{"formula": "Al8P4As3Sb", "sg": "P3m1", "xc": "DFT-r2SCAN", "calculated density [g cm⁻³]": 3.177, "avg. NN distance r_NN [angstrom]": 2.414, "a-axis lattice constant [angstrom]": 3.976, "lattice parameter c [angstrom]": 26.20, "avg. NN distance at the Al site (4 neighbors) [angstrom]": 2.444}
{"formula": "NiGe3Se2Te2", "sg": "Cm", "xc": "DFT-PBEsol", "calculated density [g cm⁻³]": 6.779, "avg. NN distance r_NN [angstrom]": 2.634, "a-axis lattice constant [angstrom]": 12.88, "b-axis lattice constant [angstrom]": 3.917, "lattice parameter c [angstrom]": 6.813, "cell angle beta (conventional cell) [°]": 100.6}